compound; case; functional; remark; result
baddeleyite-type HfO2; W(i), net spin 0 μB at charge +6 and 1 μB at charge +5; HISS; "an unsure charge correction; such values missed their lab check"; "E_em for electron capture at q = +6 (vertical, if radiative) 4.25 eV; vertical photoionization energy for electron emission from charge state +5 6.29 eV"
a Ga dangling bond (backed by three N) with added SH near the interface of Al2O3 on Al0.25Ga0.75N(0001); 0.8 Å into the Al0.25Ga0.75N from interface 1, the Ga face, (0001), of Al0.25Ga0.75N against Al2O3; r2SCAN; "one site in one model; its depth differs with its charge; this method missed its lab check"; "bond length S-H (q = 0) 1.337 Å; ω_e of the S-H stretch, charge state 0 2684 cm-1; anharmonic S–H stretching frequency, charge state 0 2574 cm-1; harmonic S-D bond-stretching wavenumber, charge state q = 0 1927 cm-1; anharmonic S-D stretching frequency, charge state 0 1871 cm-1"